First-principles data

Compound & Symmetry & Theory & Transverse speed of sound in a polycrystal [km/s] & Elastic Debye temperature [K] \\
\hline
cubic Co4MnFe3 & #229 & PET-OMat-S (machine-learned potential) & 3.264 & 478.7 \\
cubic K3TlBr4 & #221 & PET-OMAD-S (machine-learned potential) & 1.430 & 145.3 \\
AlGa3Sb2Bi2 & Fmm2 & MACE-MPA-0 (machine-learned potential) & 1.878 & 198.4 \\
CoPt3Al4 & R3 & PET-OMat-S (machine-learned potential) & 2.606 & 358.4 \\
monoclinic ScGaAl2N4 & #10 & DFT (r2SCAN) & 5.922 & 925.1 \\
tetragonal RbK3Na4S4 & #107 & MACE-MPA-0 (machine-learned potential) & 2.528 & 278.9 \\
tetragonal HfTiSi2S8 & #119 & DFT (PBEsol) & 3.475 & 427.4 \\
monoclinic Ir2Si3Ge & #6 & PET-OMat-S (machine-learned potential) & 2.723 & 358.8 \\
GaPO2Se2 & P1 & DFT (PBEsol) & 2.070 & 247.7 \\
Y2Ag2Te3Se & Cm & PET-MAD-S 1.6 (machine-learned potential) & 1.898 & 206.5 \\
monoclinic Hg2Zn2SeS3 & #5 & Stillinger-Weber (force field) & 2.036 & 238.6 \\
monoclinic In4PAsSb2 & #8 & DFT (PBEsol) & 2.054 & 218.3 \\